Simulation summary

Within vdW-DF2, tetragonal BiCa₂O₆Ta in P4/mmm, #123 (remark: doubtful: it includes the strain energy of another functional's geometry) is found to have an E_f of -2.50 eV per atom.

monoclinic CoNi₂PtSi₈ in Cm, #8 was studied in r²SCAN (remark: doubtful: it includes the strain energy of another functional's geometry), where its E_f equals -0.40 eV per atom.

Within LDA, In3AlN4 in P3m1 (remark: doubtful: it includes the strain energy of another functional's geometry) is found to have an E_f of -0.51 eV per atom.

monoclinic BGa₅P₆ in Cm, #8 was studied in GGA-PBEsol, where its E_f equals -0.34 eV per atom.